Calculated properties

When monoclinic K4MgS3 (No. 12) is calculated with r²SCAN+rVV10, the volume is 31.9 Å³ per atom.
We ran r²SCAN on In3AlO6 (Pnma) and found that its shear modulus μ is 62 GPa and its elastic modulus (E) is 163 GPa.
We ran r²SCAN on a dilute solid solution of germanium in CsCl-type iron monosilicide and found that its solution energy of Ge on the Si site is 1.09 eV, its ΔH_sol(Ge on Si site) at saturation is 1.09 eV and its misfit volume of substitutional germanium on the silicon sublattice is 3.1 Å3.
When Mg6Ti9N16 (P2/m) (ion: Cu, by: interstitial, directions: 1) is calculated with a learned potential (on structures that it relaxed and DFT didn't), the MLFF-predicted migration energy Em of Cu_i along the easiest route is 0.34 eV.
When interstitial Ag in monoclinic ZrO2 (P21/c) is calculated with the study of a defect (r²SCAN, against HSE06's band edges), the mid-gap formation enthalpy ΔHf of the Ag interstitial (Δμ_Ag = 0 relative to the element) is 3.94 eV.
When hexagonal Mo3N6W (No. 193) is calculated with r²SCAN, the shear modulus μ is 199 GPa and the elastic modulus (E) is 479 GPa.
When hexagonal Mg2Sb3Zr3 (No. 193) is calculated with r²SCAN+rVV10, the volume is 21.9 Å³ per atom.
We ran HSE06+D3 on rhombohedral HgSSeZn (No. 160) and found that its computed band-gap energy is 1.28 eV.
When monoclinic CsPdSe (No. 14) is calculated with r²SCAN, the volume is 31.5 Å³ per atom.
We ran r²SCAN+U+rVV10 on monoclinic Al3CuO9Si2 (No. 8) and found that its volume is 10.8 Å³ per atom.
When hexagonal AsC3Ta2Zr2 (No. 194) is calculated with GGA-PBEsol, the ΔEf is -0.81 eV per atom.
When orthorhombic F2NTa (No. 62) is calculated with HSE, the computed band-gap energy is 2.74 eV.